Computed values

Compound  Symmetry  System  Theory  Remark  Result
CsLiHgSe2  I-4m2  Co substituting for Li, 1 in 5  PBEsol+SOC  doubtful: the moment doesn't fit the electron count, so bands are partly filled on this k-mesh  net spin magnetic moment per cell 2.708 μB; highest spin magnetic moment among all atomic sites 2.100 μB; maximum absolute local orbital moment 0.264 μB
Cd5ZnSTe5  Pmm2  neutral interstitial cadmium, 24-site supercell  LDA  doubtful  net spin magnetic moment per cell 0.110 μB; highest spin magnetic moment among all atomic sites 0.049 μB
MgGd3AlS7  P6_3  neutral gadolinium monovacancy, 24-site supercell  r2SCAN  doubtful  net spin magnetic moment per cell 36.66 μB; highest spin magnetic moment among all atomic sites 7.008 μB
ZnIn2S2Se2  P1  phosphorus substitutional on selenium (site 2 of 2), site fraction 1/10  LDA  -  net spin magnetic moment per cell 1 μB; highest spin magnetic moment among all atomic sites 0.747 μB
CsKSeF6  P312  neutral K interstitial, 27-atom cell  HSE06  -  net spin magnetic moment per cell 1 μB; highest spin magnetic moment among all atomic sites 0.187 μB
MnPt3O8  -  Sb substituting for Pt in a sheet, 1 in 9  HISS  -  net spin magnetic moment per cell 10 μB
Na2NiCrF7  Imma  neutral F vacancy (next to 1 Cr and 1 Ni), 44-atom cell  PBEsol  not the ground state  net spin magnetic moment per cell 19 μB; highest spin magnetic moment among all atomic sites 2.586 μB
calcium titanate-type MgAl2O4  -  vanadium substitutional on magnesium, site fraction 1/10  Hartree-Fock  -  net spin magnetic moment per cell 3 μB; highest spin magnetic moment among all atomic sites 2.518 μB
Cs2TaOCl5  I4mm  neutral oxygen monovacancy, 36-site supercell  PBEsol  doubtful: the moment doesn't fit the electron count, so bands are partly filled on this k-mesh  net spin magnetic moment per cell 1.505 μB; highest spin magnetic moment among all atomic sites 0.730 μB
ordered In0.75Al0.25P0.875Sb0.125  R3m  neutral indium monovacancy (site 6 of 6), 48-site supercell  PBEsol  doubtful  net spin magnetic moment per cell 0.200 μB; highest spin magnetic moment among all atomic sites 0.054 μB
brownmillerite Ca2Al2O5  -  cadmium substitutional on aluminum (4-fold site), site fraction 1/8  LDA  doubtful: the moment doesn't fit the electron count, so bands are partly filled on this k-mesh  net spin magnetic moment per cell 0.777 μB; highest spin magnetic moment among all atomic sites 0.106 μB
cubic AlN  F-43m  cobalt substitutional on aluminum, doped with 3.7% cobalt  r2SCAN  -  net spin magnetic moment per cell 4 μB; highest spin magnetic moment among all atomic sites 2.718 μB
Cu3VSe2Te2  Cmm2  neutral antisite copper on the tellurium sublattice, 32-site supercell  r2SCAN+rVV10  -  net spin magnetic moment per cell 1 μB; highest spin magnetic moment among all atomic sites 0.943 μB
chalcopyrite CuAlS2  -  iridium substitutional on aluminum, site fraction 1/8  r2SCAN0  -  net spin magnetic moment per cell 2 μB; highest spin magnetic moment among all atomic sites 1.196 μB
Rb2PdF2Cl2  Pmm2  barium substitutional on rubidium (site 2 of 2), site fraction 1/8  r2SCAN  -  net spin magnetic moment per cell 1 μB; highest spin magnetic moment among all atomic sites 0.180 μB
HfCo4Al3  P4/mmm  neutral Co-on-Hf antisite, 32-atom cell  PBEsol  doubtful  net spin magnetic moment per cell 5.666 μB